DFT results

With DFT (PBEsol), we obtain for randomly placed Al vacancies in Zr3Al (Pm-3m) (5.8 per 100 lattice sites, or 23% of the Al sites) a Fermi-level DOS per atom of 0.80 states/(eV atom).
With harmonic transition-state theory on optB88-vdW//rev-vdW-DF2, we obtain for the reaction Ru(C6H6)(chd)* → Ru(C6H6)* + chd* on Ru(0001) precovered with 7.5 CO per nm² (1.59 nm² cell, chd: 1,3-cyclohexadiene) (remark: the same calculation in rev-vdW-DF2 missed its lab check on clean surfaces' barriers; the barrier may be too high, as the path starts above the reactants' lowest state; the path may rise further; any barrier to entering the layer is left out; only an estimate, as no saddle converged; may be too fast, as any rise to the separated fragments isn't counted) a log10 of the reactive sticking coefficient at 300 °C, neglecting site blocking by the layer of -8.1.
With r2SCAN meta-GGA, we obtain for an H atom (of a hydroxyl; nearest O at 0.980 and 1.80 Å; its O has Ga at 1.87 Å (which has 5 O), Ga at 1.98 Å (5 O)) at interstitial H (charge +1; as a hydroxyl; nearest metals Ga at 2.4 Å, Zn at 2.5 Å, Ga at 2.6 Å, Ga at 3.0 Å and Ga at 3.1 Å) in a-GaZnO (Ga:Zn = 2:1) (remark: such values missed their lab check, which had only other elements; a learned potential made the glass) a ²H C_Q of 0.243 MHz and an asymmetry parameter η of the electric field gradient tensor of 0.10.
With B3LYP-D4/C-PCM, we obtain for the third stable intermediate on the aqueous HF2⁻ pathway for Si-O bond breaking in SiF3-OSi(OH)3 as a cluster model of SiO2 (4 further explicit waters, etchant at 1 mol/L, associative path; at this point: adduct) a r(Si–O_leaving) of 1.912 Å.
With LAK on r2SCAN geometries, we obtain for a Zn atom (bonded to 4 O; 3.88 Å from the defect) (the lower in coupling of 2 such) at an O vacancy (charge 0; the missing O was bonded to 4 Zn; nearest metals Zn at 1.5 Å, Zn at 1.5 Å, Zn at 1.9 Å, Zn at 2.4 Å and Zn at 3.4 Å) in a-GaZnO (Ga:Zn = 1:5) (remark: such values missed their lab check; a learned potential made the glass) a C_Q (e²qQ/h) of ⁶⁷Zn of -13.3 MHz.
Calculations on the gas-phase oxidative addition CuCp + HCl → CuHCpCl with transition-state theory with Eckart tunneling on r2SCAN-D4//ωB97X-D3(BJ) (remark: the same calculation in ωB97M-V missed its lab check on rates; needs a change of spin, so may be far slower; may be far slower at low pressure; a path in another spin may be far faster) yield a log10 of the triplet-channel high-pressure limiting rate coefficient in cm³ molecule⁻¹ s⁻¹ at 100 °C of -22.2, a log10 of the triplet-channel high-pressure limiting rate coefficient in cm³ molecule⁻¹ s⁻¹ at 200 °C of -19.9, a log10 of the triplet-channel high-pressure limiting rate coefficient in cm³ molecule⁻¹ s⁻¹ at 300 °C of -18.4 and a log10 of the triplet-channel high-pressure limiting rate coefficient in cm³ molecule⁻¹ s⁻¹ at 400 °C of -17.3.
With harmonic transition-state theory on optB88-vdW//rev-vdW-DF2, we obtain for the loss of one Cl atom from adsorbed RhCl(CO)2 to the Rh(211) surface, leaving Rh(CO)2* and Cl*, at a boron precoverage of 10.3 atoms per nm² (1.07 nm² cell) (remark: the same calculation in rev-vdW-DF2 missed its lab check on clean surfaces' barriers; may be too fast, as any rise to the separated fragments isn't counted) a reactive sticking coefficient at 300 °C (log10) of 0.0.
With r2SCAN ΔSCF on r2SCAN+rVV10 geometries, we obtain for an N atom (in C6H18N3Sn; bonded to 2 C and Sn) of reacted Sn(NMe2)4 (split into C6H18N3Sn (on Ta) and C2H6N (on Ta)) on adsorbate-free cubic-phase TaN(100) with structural distortion (coverage 0.65 per nm²) (remark: its lab check passed, but had no case like this; the thin slab distorts; the surface is metastable, as it has a lower form; the slab is probably too thin, so it may be 0.4 eV off; other products may be lower; the hole is probably overscreened in this small cell) a BE(N 1s) relative to the Fermi edge with single-line experimental calibration of 398.84 eV, a N 1s chemical shift referenced to the substrate's own N 1s line of 0.41 eV and a core-hole screening contribution to the N 1s BE shift relative to the substrate signal of 1.59 eV.
Calculations on Bi on Y's site in cubic Y2O3 (Ia-3) (charge +1, spin 1/2, on the Y site with 6 O at a mean 2.28 Å, about S6 symmetry, nucleus: Y with 6 O at 2.22 to 2.37 Å, 3.55 Å from the atom with the most spin, mean of 6 alike) with PBEsol on HSE06 geometries (remark: this charge is never the stable one; the isotropic part lacks core polarization) yield an A_iso(⁸⁹Y) of 0.31 MHz and a ⁸⁹Y dipolar hyperfine coupling constant T (A∥ = A_iso + 2T) of -0.12 MHz.
With PBEsol on HSE06 geometries, we obtain for W incorporated on the Ga sublattice in cubic GaAs (charge 0, spin 1/2, about D2d symmetry, nucleus: As with 4 Ga at 2.45 to 2.46 Å, 4.71 Å from the atom with the most spin, mean of 8 alike) (remark: the ground state is unsure; the isotropic part lacks core polarization; in a test radical the isotropic part was over 25% off the all-electron value) a ⁷⁵As isotropic hyperfine coupling constant a_iso of 0.68 MHz and a ⁷⁵As anisotropic hyperfine constant b (A∥ = a + 2b) of 1.27 MHz.
With r2SCAN+rVV10, we obtain for the band of the twist of NH2 bonded to Hf and Si (mixed with the rock of NH2 bonded to Hf and Si; one mode per cell) at the reacting site before the step N-Hf(NH2)(NEtMe)2* + NH3 → N-Hf(NH2)2(NEtMe)* + HNEtMe (earlier: Hf(NEtMe)4 binds at N-H and loses NEtMe as HNEtMe, then NH3 replaces the grafted group's NEtMe with NH2, releasing HNEtMe) on β-Si3N4(0001) with NH2 and NH coverages of 6.0 and 6.0 nm⁻² (1.5 nm² cell) (remark: not checked against measurements) an IR intensity per cell with the field normal to the surface of 0.1 km/mol.
With r2SCAN ΔSCF on r2SCAN+rVV10 geometries, we obtain for a C atom (bonded to 3 F and C; one of 2 alike) of intact adsorbed hexafluoroacetylacetone (enol) on bare (100)-oriented silicon surface with asymmetric dimers in a primitive (2×2) pattern (coverage 0.85 per nm²) (remark: not checked against measurements; less sure, as electrons probably drifted into a level that the hole pulls down) a C 1s binding energy shift referenced to gas-phase 1,1,1,5,5,5-hexafluoro-2,4-pentanedione (C bonded to 3 F and C), mean over 2 such atoms of -1.73 eV and a final-state (screening) part of the C 1s shift (relative to C bonded to 3 F and C in gaseous Hhfac, a mean over 2 such atoms) of -1.39 eV.